Computed values

(100) Ba2Cu3O2Se2 surface (I4/mmm, no. 139), 4.0 Å slab by vdW-DF2 (remark: doubtful: it includes the strain energy of another functional's geometry) -> surface energy 0.52 J/m²
Cu3Ni3S8 (R-3m, no. 166) by DFT-r2SCAN -> lattice constant a 6.776 Å, lattice constant c 16.58 Å
CuNb2Ni9 (P4/mmm, no. 123), point defect W_Nb, 1/8 substitution by DFT-r2SCAN -> lattice constant a 3.607 Å, lattice constant c 10.66 Å, mean distance from the doped site to its 12 nearest neighbours 2.525 Å, change in volume per atom -0.304 %
(100) AuPt surface (Cmmm, no. 65), 8.3 Å slab by DFT-PBEsol -> surface energy 2.13 J/m²
(110) FeV2W surface (Fm-3m, no. 225), 10.4 Å slab by DFT (LDA) -> net magnetic moment 0.12 μB per atom
BaCo2N2, (101) film, ca. 8 Å thick, in the ordered crystal's own setting, outermost Co sites occupied by Zn by WC -> net magnetic moment 0.01 μB per atom
Ca3Cu2O5 (Immm, no. 71) by DFT-r2SCAN -> density of states within about 0.4 eV of the Fermi level 0.188 states/eV per atom
BaYF5 (C2/c), La substituting for Y, 1 in 4 by DFT (LDA) (remark: doubtful: it includes the strain energy of another functional's geometry) -> substitution energy 0.55 eV
BaHSb (P1, no. 1), point defect Ge_Sb (7-fold site), 1/12 substitution by AM05 (remark: doubtful) -> net spin moment of the cell 0.469 μB, largest spin moment on one atom 0.185 μB
AgBiCa (Cmc21, no. 36), neutral point defect Cu_i, calculated in a cell of 24 atoms by DFT-r2SCAN -> computed gap between filled and empty levels 0.000 eV
Cr2O3 (Immm), (010) surface, 3.9 Å film by DFT-PBEsol (remark: not the ground state) -> surface energy 1.02 J/m²
ordered InSe0.5S0.5 (Pmn21, no. 31), sheet, 1 monolayer by r²SCAN+D3(BJ)-ATM+SOC -> ionization potential 6.39 eV
(001) AgS2Y surface (P-421m, no. 113), 16.3 Å slab by DFT-r2SCAN -> electron affinity 3.42 eV
ordered Sn1.5Si2.5GeC3 (P1, no. 1), point defect B_C (site 4 of 6), 1/12 substitution by DFT-PBEsol (remark: doubtful) -> substitution energy -0.66 eV
Ag5Zr (C2/m, no. 12) by HISS -> computed band gap 0.00 eV
Mo6PtAg (Pm-3), neutral Ag-on-Pt antisite, 32-atom cell by DFT-HSE06 -> density of states within about 0.4 eV of the Fermi level 0.659 states/eV per atom